First-principles data

Within DFT-r2SCAN, TaRhGe (space group Pnma) is found to have a mass density of 12.95 g/cm3, a signed distance to the hull of all other phases (positive above) of 27 meV atom⁻¹, a cohesive energy (E_coh) of 6.35 eV/atom and a density of states at the Fermi level of 0.17 per eV per atom.

Ru2GaGe (space group P4/mmm) was studied in DFT-r2SCAN, where its mass density equals 10.58 g/cm3, its signed distance to the hull of all other phases (positive above) equals 2 meV atom⁻¹, its cohesive energy (E_coh) equals 5.12 eV/atom and its density of states at the Fermi level equals 0.50 per eV per atom.

Within r2SCAN+rVV10, LaRhH (space group Cmcm) is found to have a mass density of 8.21 g/cm3, a cohesive energy (E_coh) of 4.83 eV/atom and a density of states at the Fermi level of 0.32 per eV per atom.

Within DFT-r2SCAN, ThPt2Al3 (space group P6/mmm) is found to have a mass density of 10.71 g/cm3, a cohesive energy (E_coh) of 5.76 eV/atom and a density of states at the Fermi level of 0.357 per eV per atom.

Ba3Ti2SnO9 (space group P-3m1) was studied in r2SCAN+rVV10, where its mass density equals 6.53 g/cm3, its signed distance to the hull of all other phases (positive above) equals 3 meV atom⁻¹ and its cohesive energy (E_coh) equals 6.22 eV/atom.

PrPt3 (space group Pm-3m) was studied in DFT-r2SCAN, where its mass density equals 16.35 g/cm3, its signed distance to the hull of all other phases (positive above) equals 107 meV atom⁻¹ and its density of states at the Fermi level equals 0.65 per eV per atom.

Within optB86b-vdW, GaP is found to have a mass density of 4.07 g/cm3 and a signed distance to the hull of all other phases (positive above) of -337 meV atom⁻¹. Experimentally, it has a density of 4.14 g/cm³.

UWO6 (space group R-3) was studied in r2SCAN+D4, where its mass density equals 7.43 g/cm3 and its signed distance to the hull of all other phases (positive above) equals 59 meV atom⁻¹.